Calculated properties

BBe4NO4 [Cmc21, No. 36] / r²SCAN / ρ: 3.12 g/cm³ / ΔE vs. competing phases: 68 meV atom⁻¹ / cohesive energy of the solid: 6.34 eV/atom